1. α-quartz SiO$_2$(0001) surface with 9.7 geminal OH groups per nm², etch step (*O)2SiF2 + Cl2(g) → (*O)SiClF2 + *OCl (Cl2 breaking the Si-O back bond), periodic slab with a lateral area of 1.44 nm²: r2SCAN+rVV10 Si-Cl distance at the transition state (a bond that the reaction forms) 2.78 Å, O-Cl distance at the transition state (a bond that the reaction forms) 1.82 Å, scissile Cl–Cl bond length in the transition-state geometry 2.35 Å, silicon–oxygen separation in the transition state for the bond that breaks 2.93 Å
2. bare Si(100) slab with p(2×2) buckled dimer rows, etch step (*Si)2(*SiCl)SiCl → (*Si)2SiCl2 + *Si (Cl moving from its neighbour; once the site has reacted with 1 Cl2), lateral cell area of 1.18 nm²: r2SCAN+rVV10 silicon-chlorine distance in the transition-state geometry, for the bond that forms 2.15 Å, silicon-chlorine distance in the transition-state geometry, for the bond that breaks 2.90 Å, lower bound on the imaginary frequency of the transition state 24 cm⁻¹